Calculated properties

## PbSrTi2O6 in P4/mmm
PBEsol results
remark: without LO-TO splitting
highest phonon wavenumber at q = 0 (without LO–TO splitting): 779 cm^-1

## Al3PAsSb in P3m1, no. 156
LDA results
remark: without LO-TO splitting
highest phonon wavenumber at q = 0 (without LO–TO splitting): 432 cm^-1

## Ta3Te4 in C2/m, no. 12
PET-OMat-S (machine-learned potential) results
remark: without LO-TO splitting
highest phonon wavenumber at q = 0 (without LO–TO splitting): 203 cm^-1

## SrHfP2 in R-3m, no. 166, at 1 gigapascals
PBEsol results
remark: without LO-TO splitting
highest phonon wavenumber at q = 0 (without LO–TO splitting): 330 cm^-1

## Zn2Bi in I41/amd, no. 141
PBEsol results
remark: without LO-TO splitting
highest phonon wavenumber at q = 0 (without LO–TO splitting): 173 cm^-1

## BiNbTe4 in Imma, no. 74
PET-OMAD-S (machine-learned potential) results
remark: without LO-TO splitting
highest phonon wavenumber at q = 0 (without LO–TO splitting): 207 cm^-1

## AlGaN2 in R-3m
PBEsol results
remark: without LO-TO splitting
highest phonon wavenumber at q = 0 (without LO–TO splitting): 684 cm^-1

## rock-salt SrS in Fm-3m, no. 225
PBE results
remark: without LO-TO splitting
highest phonon wavenumber at q = 0 (without LO–TO splitting): 173 cm^-1
experimental value: zone-centre TO phonon 185 cm⁻¹